Computed values

At the DFT-PBEsol level, O substituting for S in Ti2InS in R3m (1 in 7) shows a density of states within about 0.4 eV of the Fermi energy of 0.677 states/eV per atom.

At the HSEsol level, a neutral Mg vacancy in MgTiZn2 in P4/mmm (32-atom cell) shows a density of states within about 0.4 eV of the Fermi energy of 0.402 states/eV per atom.

According to DFT-HSE06, boron incorporated on the carbon sublattice (site 6 of 8) in Si₃C₄ in No. 44 (12.5% B substitution) has a density of states within about 0.4 eV of the Fermi energy of 0.033 states/eV per atom.

According to DFT-r2SCAN, niobium incorporated on the tantalum sublattice in Ta₄CuGa in No. 124 (1 out of 16) has a density of states within about 0.4 eV of the Fermi energy of 0.696 states/eV per atom.